Crystal	Symmetry	Method	Electronic DOS in a window of about ±0.4 eV centered on the Fermi energy [states/eV per atom]
orthorhombic ordered YPt5In1.5Ga0.5	Amm2	SCAN+rVV10	0.283